Calculated properties

According to HSE06+D3, Ba3V2O8 (space group R-3m) has a frequency of the highest optical mode at Γ with LO–TO splitting of 973 cm^-1.

When CaO (Fm-3m) is measured, the zone-centre LO phonon is 577 cm⁻¹. At the r²SCAN0 level, rock-salt CaO (space group Fm-3m) shows a frequency of the highest optical mode at Γ with LO–TO splitting of 587 cm^-1 and a zone-center LO phonon frequency of 587 cm^-1.

According to DFT (LDA), Cr2O3 (space group R-3c) has a frequency of the highest optical mode at Γ with LO–TO splitting of 691 cm^-1.

At the revPBE+D3 level, double perovskite Ba2MgWO6 (space group Fm-3m) shows a frequency of the highest optical mode at Γ with LO–TO splitting of 796 cm^-1.

At the BLYP level, delafossite copper gallium oxide (space group R-3m) shows a frequency of the highest optical mode at Γ with LO–TO splitting of 682 cm^-1.

At the HSE06+D3 level, WOCl4 (tungsten(VI) oxytetrachloride) (space group I4) (remark: D3 may have made this false) shows a frequency of the highest optical mode at Γ with LO–TO splitting of 961 cm^-1.

In experiments on KBr (Fm-3m), the zone-centre LO phonon is 165 cm⁻¹ (infrared reflectivity oscillator fit). According to DFT (r2SCAN), rock-salt KBr (space group Fm-3m) has a frequency of the highest optical mode at Γ with LO–TO splitting of 163 cm^-1 and a zone-center LO phonon frequency of 163 cm^-1.

According to PBE0, cubic tricobalt tetroxide has a frequency of the highest optical mode at Γ with LO–TO splitting of 747 cm^-1.

At the vdW-DF2 level, rutile-type ruthenium(IV) oxide (remark: the same as without the splitting, since it is a metal in vdW-DF2) shows a frequency of the highest optical mode at Γ with LO–TO splitting of 640 cm^-1.

In the lab, CdS (P63mc) shows a zone-centre LO phonon of 38.2 meV. According to r²SCAN+rVV10, harmonic, greenockite (cadmium sulphide) has a frequency of the highest optical mode at Γ with LO–TO splitting of 300 cm^-1.

According to RPBE, CrO6Sc3 (space group R-3) has a frequency of the highest optical mode at Γ with LO–TO splitting of 677 cm^-1.

According to r²SCAN+D4, BiTeI (space group P3m1) has a frequency of the highest optical mode at Γ with LO–TO splitting of 155 cm^-1.